1. Li3Mg5PbBi3 (R3m): HSE06 hybrid DFT theoretical smallest direct gap 0.60 eV, theoretical band gap including spin-orbit coupling 0.10 eV
2. Sr3MgCd3 (C2/m): r2SCAN+rVV10 modulus of rigidity (G) 10 GPa, elastic modulus 26 GPa
3. L10 TiGa: RPA on RPBE's orbitals, for r2SCAN's lowest face E_surf (RPA) 1.72 J m-2
4. CaAg2S2 (P-3m1): r2SCAN meta-GGA modulus of rigidity (G) 29 GPa, elastic modulus 76 GPa